- one Fe atom on unsupported monolayer h-BN with a di-vacancy defect: RPBE on r²SCAN+rVV10 geometries (remark: the same calculation in r2SCAN+rVV10 missed its lab check) −ΔE_ads at the most stable site, relative to the free atom 6.68 eV, saddle-point energy for permeation relative to the free atom -6.44 eV, relative energy of the deepest site (zero: adatom on pristine sheet) -6.83 eV, energy at the through-sheet saddle point with respect to an adatom on the defect-free sheet -6.59 eV
- 1H-MoS2 monolayer, free-standing, with two side-by-side S vacancies in the upper S plane and one Pt atom: HSE06+rVV10 on r²SCAN+rVV10 geometries (remark: the same calculation in r2SCAN+rVV10 missed its lab check) −ΔE_ads at the most stable site, relative to the free atom 5.62 eV, saddle-point energy for permeation relative to the free atom -1.58 eV, relative energy of the deepest site (zero: adatom on pristine sheet) -2.73 eV, energy at the through-sheet saddle point with respect to an adatom on the defect-free sheet 1.30 eV